Computed values

When the initial uptake of tetrakis(dimethylamido)hafnium after the inhibitor aniline (100 Pa; a layer with a one-molecule gap in each cell wherever it stays) on bare W(110) versus amorphous Si2N2O with 1.7 NH2, 3.4 OH and 3.4 NH per nm² (precursor at 10 Pa) is calculated with transition-state theory on r²SCAN+rVV10 (no better than guessing on published processes) (remark: this method missed its lab check on sticking probabilities; first steps on ideal surfaces, not a film's selectivity; one patch of a glass that a learned potential made; the slab has a lower form; this approach missed its lab check on selectivity; uptake on W(110) may be too high), the log10 of the ratio of the uptake rate on W(110) to that on Si2N2O at 150 °C is 0.0 and the log10 of the ratio of the uptake rate on W(110) to that on Si2N2O at 250 °C is 1.1.